DFT results

With DFT-r2SCAN, we obtain for Fe6Co6NiPt (Amm2, #38) (remark: doubtful: the cell and its end members may not have kept one structure) an energy of mixing from Fe3Co3Ni and Fe3Co3Pt in the I4mm structure of 28.88 meV/atom.